At the ωB97M-V/SMD//B3LYP-D4 with 12 explicit outer waters level, the [Ce(NO3)(OH)(H2O)6]²⁺ complex in water (capped square antiprismatic, singlet, ligand bound by 2 O; ligand, in any protonation state: nitrate) shows a total IAO charge of the explicit outer hydration shell of 0.61 e.
According to DFT (r2SCAN), an O atom (bonded to 2 In and 2 Zn at 1.93 to 2.24 Å) in amorphous In-Ga-Zn oxide (In:Ga:Zn = 5:1:6) (defect-free, quenched sample 5) (remark: such values missed their lab check; a learned potential made the glass) has a NQCC C_Q for ¹⁷O of 4.23 MHz and a quadrupole asymmetry parameter η of 0.20.
According to PBEsol on HSE06 geometries, an Al_{Zr}-Cl_{O} pair in monoclinic ZrO2 (charge -1, spin 1/2, on the O site with 3 Zr at a mean 2.09 Å, about C1 symmetry, nucleus: Zr with 7 O at 2.05 to 2.31 Å, 5.65 Å from the atom with the most spin) (remark: hardly checked against measurements for such a metal; much of the isotropic part may be the PAW potential's error; the isotropic part is numerically unsure by about 3 MHz; the orbital term is left out, and may be large; the isotropic part lacks core polarization) has a ⁹¹Zr isotropic hyperfine coupling constant of -6.91 MHz.
At the binary-encounter-Bethe (BEB) theory on G0W0 levels//ωB97X-D3(BJ) level, gaseous ZrCl3(NC4H8) (name: trichloro(pyrrolidino)zirconium) (remark: not checked against measurements) shows a Maxwellian EII rate coefficient at kT_e = 2 eV of 5.4e-16 m³/s, a Maxwellian EII rate coefficient at kT_e = 3 eV of 5e-15 m³/s, a Maxwellian EII rate coefficient at kT_e = 5 eV of 3.6e-14 m³/s and a Maxwellian EII rate coefficient at kT_e = 10 eV of 1.9e-13 m³/s.
At the ωB97M-V//ωB97X-D3(BJ) level, gaseous Re(HCOO)Cl4 (remark: the singlet is spin-contaminated, so the true gap may be twice this; strong spin-orbit coupling is left out) shows a relative energy of the singlet (triplet taken as zero) of 30.6 kJ/mol.
According to RPBE//r²SCAN+rVV10, the reaction O-H* + Al(NMe2)3 → O-Al(NMe2)2* + HNMe2 (first ligand exchange) on low-cristobalite SiO2(101) carrying 4.9 single (Q³) SiOH groups per 100 Å² (slab area 1.63 nm² per cell) (remark: r2SCAN+rVV10 missed its lab check on barriers; no saddle was found; the barrier from the intact adsorbed state is unknown; the path ends above the lowest product, and the step's own rise may be far lower) has an overall ΔE‡ including the desorption step (greatest rise from any state to any that follows it) of 1.00 eV.
According to HSE06 on r²SCAN+rVV10 geometries, monoclinic (P21/c) HfO2 with Sr on 6.25% of the cation sites and Mo on 6.25% of the cation sites (stress-free, one quasi-random Hf28Sr2Mo2O64 cell) (remark: not checked against measurements) has a ΔE relative to the polar Pca2_1 phase of -43.6 meV per formula unit.
According to DFT (r2SCAN), an O atom (bonded to 4 In at 2.05 to 2.36 Å) in amorphous In2O3 (a-In2O3) (quenched sample no. 5, free of defects) (remark: such values missed their lab check; a learned potential made the glass) has a NQCC C_Q for ¹⁷O of 2.62 MHz and a quadrupole asymmetry parameter η of 0.22.